Computed values

formula & space group & theory & remark & result \\
\hline
As1 Si1 Te2 Ti2 & P-4m2 & optB88-vdW & - & atomic volume 21.5 Å³ per atom \\
Cr1 O3 & Pm-3m & LDA+SOC & not the ground state & magnetization M 0.00 Bohr magnetons per atom \\
Ag1 F7 In2 & R-3m & r2SCAN & - & atomic volume 13.3 Å³ per atom \\
As1 I1 Te1 & C2 & HSE06+D3 & - & energy relative to the ordered P21/m structure 85.69 meV atom⁻¹ \\